w-AlN, Li-on-Al substitution paired with a Zn-on-Al substitution, charge -1, spin 1, about Cs symmetry, nucleus: Zn with 4 N at 1.98 to 2.04 Å, part of the defect, 3.16 Å from the atom with the most spin by PBEsol on HSE06 geometries → C_Q(⁶⁷Zn) 17.6 MHz, site spin magnetisation (Voronoi-cell integration) 0.044 electrons
two-step rhodium thermal ALD on a Rh(211) substrate with a Rh(hfacac)(CO)₂–H₂ pulse sequence, doses: 10 Pa for 2 s then 100 Pa for 10 s, with 5 s purges, hfac: hexafluoroacetylacetonate by a mean-field microkinetic model on rev-vdW-DF2 (worse than guessing on published processes) (remark: this model missed its lab check; every site acts as a step edge in the model; the precursor already loosens a ligand as it lands; the model has no sink for the precursor's carbon, so any that stays limits growth; the precursor may go on decomposing, so the real window may end far lower; the film may be impure; near this end, the cycles swing, perhaps falsely, and their mean is taken) → T_low of the atomic layer deposition window, scanned from 50 to 400 °C 175 °C
Si(100)-(2×1) with one Si–NH₂ and one Si–H on every dimer (same-side NH₂ ordering along the row), reaction N-H* + SiH3(NiPr2) → N-SiH3* + HNiPr2 (first ligand exchange), slab area 1.18 nm² per cell by r²SCAN+rVV10 (remark: its k-points omit Γ, so the gap may be too wide) → position of the slab's highest filled level on the vacuum scale prior to the reaction step -4.53 eV, slab LUMO energy relative to vacuum before the reaction step -3.01 eV, position of the slab's highest filled level on the vacuum scale following the reaction and release of any volatile product -4.60 eV, lowest unoccupied orbital energy of the slab on the vacuum scale after the step, once any gaseous product has left -3.07 eV
N dangling bond (backed by two Si) with Se in place of the N near the interface of nitrided SiO2 on Si0.75Ge0.25(110) strained to Si, distance from interface 2 into the Si₀.₇₅Ge₀.₂₅: 0.2 Å by HISS (remark: one site in one model; the defect moves or rebonds away from this site; not checked against measurements) → passivation reaction energy (negative if exothermic) exchanging atoms with trigonal Se and N2 molecules (Fermi level at mid-gap of Si0.75Ge0.25) 0.73 eV